Task: estimate the r2SCAN result for tetragonal Cd₂AgCCl (P4/mmm, no. 123) (sheared by +1.5% between the [100] and [001] axes).
Answer: energy difference ΔE with respect to the unstrained lattice 0.247 meV per atom and shearing stress (τ) 0.283 GPa

Task: estimate the PBE result for orthorhombic SnTi₂Ba₃O₉ (Cmmm, no. 65) (uniaxial strain ε = +1.2% along [100]).
Answer: energy difference ΔE with respect to the unstrained lattice 1.486 meV per atom and stress along the uniaxial loading direction (positive for tension) 2.928 GPa

Q: What does RPBE give for zincblende ZnO (uniaxial strain ε = -1.5% along [111])?
A: The energy difference ΔE with respect to the unstrained lattice is 0.949 meV per atom and the stress along the uniaxial loading direction (positive for tension) is -2.082 GPa.

Q: What does PBEsol give for tetragonal Fe₂Si₃ (P-4c2, no. 116) (uniaxial strain ε = -0.75% along [100])?
A: The energy difference ΔE with respect to the unstrained lattice is 0.357 meV per atom and the stress along the uniaxial loading direction (positive for tension) is -1.339 GPa.

Q: What does LDA give for In2PAs (P-4m2) (+2.25% uniaxial strain along [001], other dimensions held)?
A: The energy difference ΔE with respect to the unstrained lattice is 3.572 meV per atom and the stress along the uniaxial loading direction (positive for tension) is 1.879 GPa.

Task: estimate the PBEsol result for GeSi2 (I-4m2) (+1% biaxial strain in the (001) plane).
Answer: energy difference ΔE with respect to the unstrained lattice 1.979 meV per atom and mean in-plane stress (negative in compression) 1.509 GPa

Task: estimate the LDA result for In3Ga2PAs4 (Imm2) (+6.75% shear strain between [001] and [010]).
Answer: energy difference ΔE with respect to the unstrained lattice 15.39 meV per atom and shearing stress (τ) 2.904 GPa

Q: What does SevenNet-0 (machine-learned potential) give for orthorhombic ZnCuMg (Imma, no. 74) (uniaxial strain ε = +3% along [100])?
A: The energy difference ΔE with respect to the unstrained lattice is 2.095 meV per atom and the stress along the uniaxial loading direction (positive for tension) is 1.429 GPa.

Task: estimate the PBEsol result for monoclinic ordered Zr₀.₅Ti₀.₅O₂ (Pc, no. 7) (sheared by +1.8% between the [001] and [010] axes).
Answer: energy difference ΔE with respect to the unstrained lattice 0.874 meV per atom and shearing stress (τ) 1.421 GPa

Q: What does MACE-MPA-0 (machine-learned potential) give for rhombohedral ordered In₀.₇₅Ga₀.₂₅P (R3m, no. 160) (uniaxial strain ε = +1.5% along [0001])?
A: The energy difference ΔE with respect to the unstrained lattice is 1.831 meV per atom and the stress along the uniaxial loading direction (positive for tension) is 1.548 GPa.

Task: estimate the PBE result for monoclinic ordered Zn₀.₅Hg₀.₅S₀.₅Te₀.₂₅Se₀.₂₅ (Pm, no. 6) (under biaxial strain of -1% in the (001) plane).
Answer: energy difference ΔE with respect to the unstrained lattice 1.451 meV per atom and mean in-plane stress (negative in compression) -0.826 GPa

Task: estimate the PET-OMAD-S (machine-learned potential) result for orthorhombic Ta₃SbO₁₀ (Pmm2, no. 25) (uniaxial strain ε = -1.2% along [001]).
Answer: energy difference ΔE with respect to the unstrained lattice 1.646 meV per atom and stress along the uniaxial loading direction (positive for tension) -3.201 GPa